monoclinic cesium scandium titanium selenide (Cs2Sc2TiSe6) [C2/m] / r²SCAN+rVV10 / average net Bader charge per Cs atom 0.80 e / average net Bader charge per Sc atom 1.80 e / average net Bader charge per Ti atom 1.79 e / average net Bader charge per Se atom -1.16 e
monoclinic thallium manganese tin selenide (Tl3MnSn2Se6) [C2/m] / r²SCAN+rVV10 / average net Bader charge per Tl atom 0.52 e / average net Bader charge per Mn atom 1.17 e / average net Bader charge per Sn atom 1.23 e / average net Bader charge per Se atom -0.87 e
orthorhombic IrPd2Ga2 intermetallic [Cmmm] / r2SCAN meta-GGA / average net Bader charge per Ir atom -0.91 e / average net Bader charge per Pd atom -0.36 e / average net Bader charge per Ga atom 0.81 e
monoclinic PdZn intermetallic [C2/m] / r2SCAN meta-GGA / average net Bader charge per Pd atom -0.44 e / average net Bader charge per Zn atom 0.44 e
orthorhombic La2Ir2Au intermetallic [Immm] / r2SCAN meta-GGA / average net Bader charge per La atom 1.49 e / average net Bader charge per Ir atom -1.11 e / average net Bader charge per Au atom -0.75 e
tetragonal Ta2VMn3 intermetallic [P4/mmm] / r2SCAN meta-GGA / average net Bader charge per Ta atom 0.72 e / average net Bader charge per V atom 0.83 e / average net Bader charge per Mn atom -0.75 e
orthorhombic holmium nickel germanide (Ho2NiGe6) [Amm2] / r2SCAN meta-GGA / average net Bader charge per Ho atom 1.57 e / average net Bader charge per Ni atom -0.58 e / average net Bader charge per Ge atom -0.43 e
KCdAs [P4/nmm] / r²SCAN+rVV10 / average net Bader charge per K atom 0.75 e / average net Bader charge per Cd atom 0.43 e / average net Bader charge per As atom -1.19 e
orthorhombic gadolinium rhodium silicide (GdRhSi) [Pnma] / r2SCAN meta-GGA / average net Bader charge per Gd atom 1.49 e / average net Bader charge per Rh atom -1.18 e / average net Bader charge per Si atom -0.31 e
tetragonal Hf2Ni9Ga intermetallic [P4/mmm] / r2SCAN meta-GGA / average net Bader charge per Hf atom 1.59 e / average net Bader charge per Ni atom -0.40 e / average net Bader charge per Ga atom 0.44 e
orthorhombic La2Ir3Al9 intermetallic [Cmcm] / r2SCAN meta-GGA / average net Bader charge per La atom 1.27 e / average net Bader charge per Ir atom -4.72 e / average net Bader charge per Al atom 1.29 e
RbK2TlCl4 [P2/m] / r²SCAN+rVV10 / average net Bader charge per Rb atom 0.85 e / average net Bader charge per K atom 0.85 e / average net Bader charge per Tl atom 0.72 e / average net Bader charge per Cl atom -0.82 e
tetragonal Ta4Nb4Pd intermetallic [I4/mmm] / r2SCAN meta-GGA / average net Bader charge per Ta atom 0.18 e / average net Bader charge per Nb atom 0.16 e / average net Bader charge per Pd atom -1.34 e
monoclinic Hg2As3Cl [C2/c] / r²SCAN+rVV10 / average net Bader charge per Hg atom 0.29 e / average net Bader charge per As atom 0.03 e / average net Bader charge per Cl atom -0.68 e
Ti6Co5 [Cmmm] / r2SCAN meta-GGA / average net Bader charge per Ti atom 1.26 e / average net Bader charge per Co atom -1.51 e
tetragonal lanthanum ruthenium iridium germanide (La2Ru3IrGe4) [P-4m2] / r2SCAN meta-GGA / average net Bader charge per La atom 1.61 e / average net Bader charge per Ru atom -0.56 e / average net Bader charge per Ir atom -1.03 e / average net Bader charge per Ge atom -0.13 e